compound	space group	case	method	remark	result
an intermediate of the gas-phase ligand exchange WO2Cl2 + BH3 → WH(O)2Cl + BH2Cl	-	singlet, whose only reacting bonds are the old W-Cl and the new W-H, off the path	PBE0-D3(BJ)//ωB97X-D3(BJ)	not checked against measurements	298 K enthalpy referenced to the isolated reactants -102.2 kJ/mol
uncoated Cu$_2$O(111) substrate	-	ordered monolayer of the amine C8H19N (R-NH2 → RNH2*, R = octyl), Γ = 4.84 molecules nm⁻², 3/cell	rev-vdW-DF2	this kind of calculation missed its lab check; such changes were mostly too negative; a non-stoichiometric surface may be more stable; not every molecule is bonded to the surface; includes a rearrangement of the surface	change in work function after coating, taken as the vacuum-level step with band bending neglected -2.55 eV
bare C54-TiSi2(001)	-	reaction Ru(chd)(CO)3 → Ru(chd)(CO)2* + CO* (with further changes of bonds; Ru(chd)(CO)3 = tricarbonyl(1,3-cyclohexadiene)ruthenium), 1.57 nm² cell	r²SCAN+rVV10	this method missed its lab check on barriers; includes a rearrangement of the surface; other bonds change too; the adsorbed molecule has a nearly broken bond; the slab has a lower form	activation barrier from the adsorbed state 0.74 eV
SiH2(NHtBu)2 adsorbed on bare CoSi2(111), ending in a Si-Co-Si trilayer	-	coverage 0.91 per nm², reacted: split into SiC8H21N2 (on Co and Si) and H (on Co and Si), 1 Si-H bond opened	r²SCAN+rVV10	not checked against measurements; other products may be lower	adsorption energy with surface reaction, referenced to the gas-phase molecule (exothermic negative) -2.86 eV
gas-phase dissociative ionization e⁻ + PH2(NEtMe) → PH(NEtMe)⁺ + H + 2 e⁻	-	-	CCSD(T)//ωB97X-D3(BJ)	not checked against measurements	thermochemical onset at 0 K 9.65 eV
metathesis reaction MoCl$_4$ + SiH(CH$_3$)$_3$ → MoHCl$_3$ + SiCl(CH$_3$)$_3$ in the gas phase	-	-	CCSD(T)//ωB97X-D3(BJ)	not checked against measurements	enthalpy of reaction at 298 K -11.6 kJ/mol
Nb	Im-3m	free-standing 0.5 nm thick (100) film, 3 atomic layers, 300 K, current along [011]	PBEsol on rescaled r²SCAN geometries	not checked against measurements	width-normalized ballistic conductance at ΔE$_F$ = -0.2 eV 8.87 G₀/nm; width-normalized ballistic conductance at ΔE$_F$ = -0.1 eV 8.55 G₀/nm; width-normalized ballistic conductance at ΔE$_F$ = +0.1 eV 5.87 G₀/nm; width-normalized ballistic conductance at ΔE$_F$ = +0.2 eV 4.76 G₀/nm
rutile tin(IV) oxide	-	F$_\text{O}$-In$_\text{Sn}$ complex, charge 0, atom: F with 2 Sn at 2.15 to 2.16 Å, 1 In at 2.29 Å and 1 O at 2.67 Å, part of the defect	HSE06 ΔSCF on r²SCAN geometries	such values missed their lab check, which had only other elements	F 1s BE shift referenced to the fluorine-on-oxygen defect with charge +1 -0.57 eV